4H-silicon carbide in P6_3mc, no. 186, Os(Si), on the hexagonal site of Si, net spin 0 μB at charge 0 and 1 μB at charge -1 / HSE06 (remark: such barriers missed their lab check, and real ones can be far lower) / electron capture barrier E_b (classical, CCD, initial charge state q = 0) 0.01 eV / Marcus electron-capture barrier, q = 0 0.01 eV
Ta(NtBu)(NEt2)3 adsorbed on hydroxylated α-Al2O3(0001), with 15.3 bridging OH per nm², coverage 0.73 per nm², intact / r2SCAN+rVV10 / q_ads (Bader, net) 0.01 e / vacuum level shift upon adsorption -0.08 eV
gas-phase dissociative electron attachment e⁻ + SiMeI3 → SiMeI2 + I⁻ / r2SCAN-D4//ωB97X-D3(BJ) (remark: not checked against measurements) / 0 K thermochemical limit for the reaction -0.08 eV
gaseous Ge(OH)(OtBu), name: (tert-butoxo)(hydroxo)germanium / binary-encounter-Bethe (BEB) theory on Hartree-Fock orbitals with an ωB97M-V threshold (remark: not checked against measurements) / total electron-impact ionization cross section at 10 eV 0.0919 Å² / total electron-impact ionization cross section at 12 eV 0.428 Å² / total electron-impact ionization cross section at 15 eV 1.53 Å² / total electron-impact ionization cross section at 20 eV 4.90 Å² / total electron-impact ionization cross section at 30 eV 10.3 Å² / total electron-impact ionization cross section at 50 eV 15.0 Å²
a-InGaZnO4 (6.9 OH/nm²), reaction O-H* + Ru(EtCp)2 → O-Ru(EtCp)* + EtCpH (Ru(EtCp)2 = bis(ethylcyclopentadienyl)ruthenium) at a full inhibitor layer of butanethiol (bound by BuSH + OH* → C4H9S* + H2O; 5.2 per nm²), 1.16 nm² cell, gas at 10 Pa / transition-state theory on HSE06-D3(BJ)//r2SCAN+rVV10 (remark: not checked against measurements; from a constrained structure, not a true saddle; one patch of a glass that a learned potential made; the final products' energy is unknown; the slab has a lower form; with estimated vibrations) / log10(r_net / s⁻¹) per site at 150 °C, competing reactions neglected -73.7 / log10(r_net / s⁻¹) per site at 250 °C, competing reactions neglected -59.9 / log10(r_net / s⁻¹) per site at 350 °C, competing reactions neglected -50.6
inward migration of B at the CoSi2(111) surface with Si termination, 2.0 B atoms/nm², from its most stable site on the surface to that up to 2.58 Å deep / rev-vdW-DF2 (remark: not checked against measurements; the thin clean slab is slightly more stable with its upper planes slid) / effective barrier for the overall process, ZPE not included 1.35 eV / ΔE_ZPE (transition state minus initial state) 0 eV / pre-exponential factor at 300 °C 4.5e+12 s⁻¹
gaseous SnH2(SH), name: dihydrido(sulfanyl)tin / ωB97M-V//ωB97X-D3(BJ) (remark: not checked against measurements) / adiabatic ionization energy 7.27 eV
oxygen vacancy in amorphous In–Zn–O (In:Zn = 1:5), 150-atom sample no. 6 / HSE06 + transition-state theory with r2SCAN prefactors (remark: a learned potential made the glass; not checked against measurements) / log₁₀(D / cm² s⁻¹) in charge state +2 at 100 °C -16.2 / log₁₀(D / cm² s⁻¹) in charge state +2 at 200 °C -13.2 / log₁₀(D / cm² s⁻¹) in charge state +2 at 300 °C -11.3 / log₁₀(D / cm² s⁻¹) in charge state +2 at 400 °C -10.0
gas-phase dissociative electron attachment e⁻ + triaz → (CH3)2CHNN⁻ (as loosely held pieces) + NiPr, parent molecule: the neutral radical of the 1,3-diisopropyltriazenido ligand / PBE0-D3(BJ)//ωB97X-D3(BJ) (remark: not checked against measurements) / 0 K thermochemical limit for the reaction 1.40 eV
bare copper(111), reaction Hf(OiPr)4 → C12H27HfO4* + H* (by C-H scission; Hf(OiPr)4 = tetraisopropoxohafnium), 1.48 nm² cell / RPBE//r2SCAN+rVV10 (remark: r2SCAN+rVV10 missed its lab check on barriers) / E_a from the adsorbed state 1.24 eV / energy of the transition state with respect to the separated reactants 2.44 eV
fluorine-passivated Si(100)-2×1 surface with one fluorine atom on each dimer atom, etch step (*Si)2(*SiF)Si• + XeF2(g) → (*Si)2(*SiF)SiF + XeF(g) (the dangling bond taking F from XeF2), 1.18 nm² cell / HSE06-D3(BJ)//r2SCAN+rVV10 (remark: this method missed its lab check on barriers; no saddle was found; semilocal DFT tends to lower or remove radicals' barriers; the barrier from the intact adsorbed state is unknown) / effective barrier (largest energy rise from an earlier to a later state along the pathway, including desorption) 0.16 eV
aqueous cleavage of the Si-O bond of Si(OH)3-OAs(OH)2 (a cluster model of arsenic-doped oxide) by water, 3 further explicit waters, in pure water, associative path / ωB97M-V/C-PCM//B3LYP-D4 (remark: this method missed its lab check; the change with temperature is unreliable) / log10 of the reaction rate per bond in 1/s from the Eyring equation for pure water at 80 °C -1.4 / log10 of the reaction rate per bond in 1/s from the Eyring equation for pure water at 160 °C -0.5
transition state (TS) of HN(CH3)2(g) + cyclo[OSiH2OSiH2](g) → CH3N(CH3)SiH2OSiH2OH(g), singlet path; second reactant: a molecular model of a siloxane ring of two Si; surface modeled: silica / ωB97X-D3(BJ) / forming Si–N bond length 1.87 angstrom / Si–N Mayer bond order (forming bond) 0.76
the aqueous cleavage of the Si-N bond of Si(NHSiH3)(OSiH3)(OH)-NHSiH3 (a cluster model of silicon oxynitride) by HF with H3O⁺, 3 further explicit waters, etchant at 1 mol/L, its parts already together, associative path / r2SCAN-D4/SMD//B3LYP-D4 (remark: this method missed its lab check; the change with temperature is unreliable; ωB97M-V's Si-N barriers are far below those from measured etch rates) / decadic logarithm of the Eyring–Polanyi rate per bond in s⁻¹ at 80 °C with the pre-formed etchant complex at 1 mol dm⁻³ 6.9
phosphosilicate glass with one P to eight Si (modelled as Si32P4O74), one CH4 molecule, at one cell's bottleneck, in a ring of 9 Si, 1 P and 10 O atoms, centred 2.12 Å from the nearest atom of the undisturbed glass, closest contact H to O 2.07 Å / r2SCAN+rVV10 (remark: the glass is a bond-switching model) / jump length across the barrier 1.9 angstrom / net displacement of the most displaced host atom in the barrier-crossing event 1.1 angstrom / energy barrier for that single jump from its higher-energy side at coarser settings 0.18 eV / energy barrier for that single jump from its lower-energy side at coarser settings 0.31 eV
surface reaction NbI5(ads) + SiI3(ads) → NbI4(ads) + SiI4(ads) on Si-terminated NbSi2(10-12) / optB88-vdW//rev-vdW-DF2 (remark: this method puts whole depositions too far uphill; the surface itself rearranges) / ΔE_rxn (species adsorbed separately) 0.21 eV